DFT results

mBEEF run on GaInAg2Se2Te2 (space group C2), Bi incorporated on the Se sublattice, 1 out of 8 finished: calculated HOMO-LUMO gap = 0.052 eV
PBEsol run on YBiV2O8 (space group I-4m2), H substituting for O (site 2 of 2), 4.17% H finished: calculated HOMO-LUMO gap = 0.244 eV
PBEsol run on half-Heusler PtTiGe (space group F-43m), Cr incorporated on the Ti sublattice, x_Cr = 25% finished: calculated HOMO-LUMO gap = 0.000 eV
vdW-DF-C09 run on GaInAsSb (space group P3m1), Hg incorporated on the Ga sublattice, 1 out of 9 finished: calculated HOMO-LUMO gap = 0.000 eV
HSE06 run on Ba2PoMnO6 (space group Fm-3m), neutral antisite Mn on the Po sublattice, cell size N_atoms = 40 (remark: not the ground state; doubtful: the moment doesn't fit the electron count, so bands are partly filled on this k-mesh) finished: calculated HOMO-LUMO gap = 0.000 eV, net spin magnetization integrated over the cell = 16.25 μ_B, largest local magnetic moment (spin contribution) = 3.616 μ_B
r2SCAN+rVV10 run on beta-HgS (space group F-43m), Pt substituting for Hg, 1 in 16 finished: calculated HOMO-LUMO gap = 0.000 eV
HSE06 run on orthorhombic LaYO3 (space group Pnma), Ce substituting for La, 1 in 8 finished: calculated HOMO-LUMO gap = 4.053 eV, net spin magnetization integrated over the cell = 1 μ_B, largest local magnetic moment (spin contribution) = 0.979 μ_B
HSEsol run on VMo3S6Se2 (space group P-6m2) (remark: doubtful: the moment doesn't fit the electron count, so bands are partly filled on this k-mesh) finished: calculated HOMO-LUMO gap = 0.000 eV, largest local magnetic moment (spin contribution) = 0.677 μ_B
r2SCAN run on Zn2SnCdTe4 (space group I-4), Ga incorporated on the Cd sublattice, 1 out of 4 finished: calculated HOMO-LUMO gap = 0.000 eV
PBEsol run on Ga2In5P6As (space group R3m), Zn incorporated on the Ga sublattice (next to 4 P), 1 out of 6 (remark: doubtful: it relaxed to a cell whose proportions differ from the given one's by over 8%) finished: calculated HOMO-LUMO gap = 0.000 eV
PBEsol run on β-PbO2, C incorporated on the O sublattice, x_C = 12.5% finished: calculated HOMO-LUMO gap = 0.000 eV
BEEF-vdW run on ZrTiSi2Se2 (space group P4mm) finished: calculated HOMO-LUMO gap = 0.000 eV
PBEsol run on Ba3Ti2S7 (space group I4/mmm), P substituting for S (site 3 of 3), 1 in 14 finished: calculated HOMO-LUMO gap = 0.000 eV
HSE06+D3(BJ) run on Ge2VF8 (space group C2/m), neutral F vacancy (next to 1 Ge), 33-atom cell finished: calculated HOMO-LUMO gap = 0.268 eV, net spin magnetization integrated over the cell = 4 μ_B, largest local magnetic moment (spin contribution) = 1.535 μ_B
HSE06 run on HgCuF5 (space group C2/m) finished: calculated HOMO-LUMO gap = 2.352 eV, largest local magnetic moment (spin contribution) = 1.286 μ_B
GFN1-xTB (tight binding) run on 4H-Ge, substitutional Li (site 2 of 2), x_Li = 1.39% finished: calculated HOMO-LUMO gap = 0.000 eV